First-principles data

Calculations on Eu3Ga2P4 (space group C2/c, #15) with r2SCAN yield an absorption of a small sphere in water (400 to 700 nm) of 5.6 μm²/μm³ and an absorption of a small sphere in water (700 to 1350 nm) of 4.2 μm²/μm³.
Calculations on Fe4Al3Si (space group P4/mmm, #123) with r2SCAN yield a states at the Fermi level of 0.38 per eV per atom.
With r2SCAN, we obtain for Rb2Ni2PuS4 (space group C2/m, #12) a net moment of 0.2 μB/atom.
Calculations on LaAc5P6 (space group C2/m, #12) with r2SCAN+rVV10 yield a mean electron mass of 0.19 m_e.
With HSE06, we obtain for NpMoO4(OH)2 (space group P-1, #2) a theoretical band gap of 2.0 eV.
With r2SCAN, we obtain for ZrMn3Pt12 (space group P4/mmm, #123) a volume of 15 Å³/atom.
With r2SCAN+U+rVV10, we obtain for KTi2Cl7 (space group P2_1/m, #11) an electron mass (along c) of 4.7 m_e.
Calculations on FrNa5As2 (space group Immm) with r2SCAN+rVV10 yield a volume of 33 Å³/atom.
With r2SCAN, we obtain for TiV4Fe5 (space group P4/mmm) a magnetisation of 0.33 T and a spin polarisation at Fermi level of 27 %.
Calculations on Sc2FeRu5Si2 (space group P4/mbm, #127) with r2SCAN yield an energy of formation of -0.6 eV/atom.
Calculations on AgCrF4 (space group Pmna, #53) with r2SCAN+U yield a Neel temperature of 13 K, a mean field temperature of 25 K, a Curie Weiss temperature of -23 K, a magnon bandwidth of 4.6 meV, a fastest magnon speed of 1.8 km/s and a slowest magnon speed of 0.27 km/s.
Calculations on TiTaSe (space group P4/nmm, #129) with r2SCAN+rVV10 yield a mean Bader charge (Ti) of 1.20 e, a mean Bader charge (Ta) of -0.08 e and a mean Bader charge (Se) of -1.11 e.
With r2SCAN+rVV10, we obtain for beta-C2H2O4 a field gradient Vzz (C) of 3.61 ×10²¹ V/m², a field gradient's asymmetry (C) of 0.62, a field gradient Vzz (H) of 2.29 ×10²¹ V/m², a field gradient's asymmetry (H) of 0.17, a quadrupole coupling size (H) of 0.159 MHz and a highest NQR line (H) of 0.126 MHz.
Calculations on NdCoB5O10 (space group P2_1/c, #14) with r2SCAN+U yield a net moment without 4f moments of 3 μB per formula unit and a magnetisation without 4f moments of 0.22 T.
Calculations on C24H32N10O10Zn (space group P-1) with r2SCAN+rVV10 yield a mean Bader basin volume (Zn) of 9.4 Å³, a mean Bader basin volume (C) of 9.2 Å³, a mean Bader basin volume (O) of 17.9 Å³, a mean Bader basin volume (N) of 14.0 Å³ and a mean Bader basin volume (H) of 4.1 Å³.
Calculations on TbPtGe (space group Pnma) with r2SCAN (remark: metallic, and in good metals electrons carry most of the heat) yield a bulk over shear modulus of 2.20, a longitudinal sound speed of 4.17 km/s, a transverse sound speed of 2.22 km/s, a mean sound speed of 2.48 km/s, a Debye temperature of 275 K and a minimum lattice thermal conductivity of 0.66 W/(m K).